Within HSE06-D3(BJ)//r2SCAN+rVV10, the reaction N-H* + B2H6 → N-B2H5* + H2 (first ligand exchange) on β-Si₃N₄(0001) surface with 6.0 NH₂/nm² and 6.0 NH/nm² (in-plane supercell area 1.50 nm²) (remark: r2SCAN+rVV10 missed its lab check on barriers; a higher saddle may lie on the way; other bonds change too; the saddle covers only a later part of the step; the saddle covers only part of the step) is found to have a reverse reaction barrier relative to the adsorbed product state of 1.64 eV. a regular Si-Si bond near the interface of SiO2 on Si0.5Ge0.5(001) strained to Si (1.6 Å into the Si0.5Ge0.5 from interface 1, total charge 0, reaction: Si-Si + NH3 → Si-NH2 + H-Si) was studied in HISS (remark: one path at one site in one model; the bonds that change differ from those named; an end point may not be fully relaxed; not checked against measurements), where its reverse energy barrier equals 1.91 eV. Within rev-vdW-DF2//r2SCAN+rVV10, the etch step (*Ge)SiCl3 + *Ge-Cl → *Ge + *Ge + SiCl4(g) (SiCl4 leaving, with a neighbour's Cl; once the site has reacted with 2 Cl2) on Cl/Si₀.₅Ge₀.₅(100)-(2×1) at a coverage of one Cl on each dimer atom (at the Si that starts bonded to Cl at 2.07, Cl at 2.07, Cl at 2.08, Cl at 2.68 and Ge at 2.55 Å, whose 2.55 Å bond breaks, 1.22 nm² cell) (remark: r2SCAN+rVV10 missed its lab check on barriers; includes the strain of a crowded layer; may include the relief of strain in an etched pit; one random arrangement of the alloy) is found to have an activation energy of the reverse reaction starting from the adsorbed products of 2.13 eV. Within rev-vdW-DF2//r2SCAN+rVV10, the etch step *NbF4 + *F → NbF5(g) (the Nb is an adatom, and takes F from the terrace) on Nb(110) with a terrace F density of 0.8 per nm² (1.23 nm² slab cell) (remark: not checked against measurements; a higher saddle may lie on the way; the product is barely a minimum) is found to have an activation energy of the reverse reaction, measured from the adsorbed products of 0.00 eV. Within RPBE//r2SCAN+rVV10, the etch step I(g) → I (on its neighbour Si), with the surface's Si-Si (the named bond) parted, and Si-H formed (the first reaction of I• near the Si-Si dimer bond of (*Si)2(*SiH)SiI) on Si(100)-(2×1) passivated with one H per dimer atom (two per dimer) (1.18 nm² slab cell) (remark: r2SCAN+rVV10 missed its lab check on barriers; a barrierless path may exist; another bond may react more easily; semilocal DFT tends to lower or remove radicals' barriers; the etchant has already bound at the start; the saddle covers only part of the step; the saddle may be that of another motion) is found to have a reverse activation barrier, E_a,rev of 0.40 eV. Within rev-vdW-DF2//r2SCAN+rVV10, the etch step (*Ge)(*GeH)GeI2 + HI(g) → (*Ge)GeI3 + *GeH2 (HI breaking the Ge-Ge chain bond; once the site has reacted with 1 HI) on H-covered Ge(110) with one adatom bound to each topmost Ge (A_cell = 1.36 nm²) (remark: r2SCAN+rVV10 missed its lab check on barriers; a higher saddle may lie on the way; a lower path may exist; other bonds change too; the saddle covers only a later part of the step; the saddle covers only part of the step) is found to have a reverse activation barrier of 1.77 eV. Within rev-vdW-DF2//r2SCAN+rVV10, the reaction SiCl4 → SiCl3* + Cl* (dissociative adsorption) on Co(0001) clean surface (in-plane supercell area 0.84 nm²) (remark: r2SCAN+rVV10 missed its lab check on barriers; other bonds change too) is found to have a barrier for the reverse reaction of 2.06 eV. Within RPBE, a regular Si-O bond near the SiO₂/Si(001) interface (0.7 Å into the amorphous SiO2 from interface 1, total charge 0, reaction: among the atoms of Si-O + HF, a step that breaks F-H and forms Si-F and O-H) (remark: one path at one site in one model; a more direct path may be much lower; not checked against measurements) is found to have a reverse energy barrier of 0.45 eV. The etch step (*O)3SiF + HCl(g) + NH3(g) → (*O)2SiClF + *OH + NH3(g) (HCl breaking the Si-O back bond, with NH3 as the proton's relay) on amorphous SiO₂ with a surface OH density of 4.1 nm⁻² (at the silicon atom that originally has one 1.58 Å Si-F bond and 1.60, 1.61 and 1.63 Å Si-O bonds, losing the 1.63 Å bond, 1.45 nm² per cell) was studied in HSE06-D3(BJ)//r2SCAN+rVV10 with a ωB97M-V cluster correction (remark: r2SCAN+rVV10 missed its lab check on barriers; a higher saddle may lie on the way; one patch of a glass that a learned potential made; one site of one small amorphous model; the reference surface relaxed to a lower form; the saddle covers only a later part of the step; the saddle covers only part of the step; the surface is metastable, as it has a lower form), where its activation energy of the reverse reaction starting from the adsorbed products equals 1.51 eV. Within r2SCAN+rVV10, the reaction N-H* + WF6 → N-WF5* + HF (first ligand exchange) on TiN(111) surface with every next-layer N site occupied by NH (in-plane supercell area 0.93 nm²) (remark: this method missed its lab check on barriers; a higher saddle may lie on the way; a lower path may exist; a structure isn't fully relaxed) is found to have a reverse reaction barrier relative to the adsorbed product state of 0.19 eV. The reaction O-H* + MoO2Cl2 → O-MoO2Cl* + HCl (first ligand exchange) on hydroxylated hexagonal La2O3(0001), with 10.0 OH per nm² (1.20 nm² cell) was studied in RPBE//r2SCAN+rVV10 (remark: r2SCAN+rVV10 missed its lab check on barriers; a higher saddle may lie on the way; a lower path may exist; the saddle covers only a later part of the step; the saddle covers only part of the step; the saddle may be that of another motion), where its E_a,rev (largest minimum-to-saddle rise) equals 0.02 eV. near-interface Si dangling bond (back bonds: 2 Si, 1 O) in Al₂O₃ on Si(001) (0.6 Å into the Si from interface 1, the upper (001) face of Si against Al2O3, total charge 0, reaction: Si• + H2S → Si-SH + H) was studied in RPBE (remark: one path at one site in one model; the bonds that change differ from those named; the released atom ends up bonded, not free; only one step of a longer route, starting from an intermediate; not checked against measurements), where its reverse energy barrier equals 0.10 eV. Within rev-vdW-DF2//r2SCAN+rVV10, the ligand transfer Cl* + Htfac → tfac* + HCl (tfac = trifluoroacetylacetonate), which hands tfac to a top Hf atom (originally bonded to 4 O and 3 Cl) on Cl-covered monoclinic HfO₂(1̄11), 9.2 Cl atoms/nm² (1.31 nm² slab cell) (remark: r2SCAN+rVV10 missed its lab check on barriers; a far lower form of the product probably exists; a higher saddle may lie on the way; a lower path may exist; includes the strain of a crowded layer) is found to have an activation energy of the reverse reaction, measured from the adsorbed products of 0.67 eV. Within RPBE//r2SCAN+rVV10, the ligand transfer O* + PCl3 → O-PCl2* + Cl*, which hands Cl to a top Mg atom (originally bonded to 5 O) on bare MgO(100) (1.41 nm² cell) (remark: not checked against measurements; a higher saddle may lie on the way; the saddle covers only a later part of the step; the saddle covers only part of the step; the saddle may be that of another motion) is found to have a reverse activation barrier, E_a,rev of 0.00 eV. Within DFT-r2SCAN, nitrogen vacancy near the Al₂O₃/Al₀.₂₅Ga₀.₇₅N(0001) interface (6.1 Å into the Al0.25Ga0.75N from interface 2, the N face, (000-1), of Al0.25Ga0.75N against Al2O3, total charge +1, reaction: the N vacancy + H2 → 2 H on its cations) (remark: one path at one site in one model; the H2 is bound to the site; a doubtful saddle; no saddle lies above both ends; not checked against measurements) is found to have a reverse energy barrier of 1.85 eV. Within DFT-HSE06, a Si3≡C• dangling bond near the SiO₂/4H-SiC polar-face interfaces, model 2 (0.8 Å into the 4H-SiC from interface 2, the C face, (000-1), of 4H-SiC against SiO2, total charge 0, reaction: C• + H2 → C-H + H) (remark: one path at one site in one model; this method missed its lab check) is found to have a reverse energy barrier of 0.27 eV.